RbAlTe2 (I4/mcm), carriers: electrons
functional: a model fitted to full electron-phonon transport (PBEsol, on bands fitted to HSE06's)
best power factor with electrons, as a mean over directions, by a model fitted to full matrix elements: 4.4 μW/(cm K²)